With LAK ΔSCF on r²SCAN geometries, we obtain for an O atom (neighbours Zn at 1.92 Å (which has 5 O), In at 2.02 Å (5 O), In at 2.06 Å (4 O); 2.77 Å from the defect) at an O vacancy holding two H (charge 0; as two H on metals; the missing O was bonded to 1 In, 1 Ga and 1 Zn; nearest metals Zn at 2.6 Å, In at 2.6 Å, Ga at 2.7 Å, Zn at 2.9 Å and Zn at 3.2 Å) in low-density amorphous InGaZnO4 (5.53 g/cm³) (remark: not checked against measurements; a learned potential made the glass) a ΔBE(O 1s) relative to the O mean in the defect-free film of -0.94 eV.